Compound & Space group & System & Theory & Remark & Result \\
\hline
Fe$_2$MoO$_6$ & No. 160 & - & DFT-HSE06 & - & calculated band gap E$_g$ 3.42 eV \\
PtMoS4 & P63/mmc & - & r²SCAN+rVV10 & - & formation energy per atom -0.63 eV atom⁻¹ \\
(201) Cs$_2$Sn$_2$Se$_3$ surface & No. 198 & - & r²SCAN+rVV10 & perhaps lowered by a distortion & surface energy γ 0.22 J m⁻² \\
Sr2YbSi3O9 & C2/c & - & HSEsol & - & calculated band gap E$_g$ 1.87 eV \\
barium orthoborate & No. 166 & no spin & DFT-r2SCAN & - & V/N 16.2 Å³ per atom \\
(001) Mo$_5$Mn$_6$Si$_8$ surface & No. 62 & - & DFT-r2SCAN & - & work function φ 4.53 eV \\
Cr$_2$Sn$_2$S$_5$ & No. 57 & - & r²SCAN+rVV10 & - & site magnetic moment (max.) 2.73 Bohr magnetons; μ_0M_s 0.00 T; energy gain of the FM state over the most stable alternative spin configuration -10 meV per magnetic atom \\
Os$_6$B$_5$ & No. 194 & no spin & DFT-r2SCAN & - & formation energy per atom -0.23 eV atom⁻¹ \\